Calculated properties

crystal & space group & case & theory & result \\
\hline
CsGaRe2O6 & P4/mmm & +1.12% shear strain between [100] and [001] & RPBE & density of states within about 0.2 eV of the Fermi energy 0.559 states/eV per atom; spin polarization P close to the Fermi level -20.67 %; max. atomic spin moment m_s 0.131 Bohr magnetons \\
TaW & #67 & - & DFT-r2SCAN & density of states within about 0.2 eV of the Fermi energy 0.683 states/eV per atom; average Fermi velocity 5.929 10⁵ m/s \\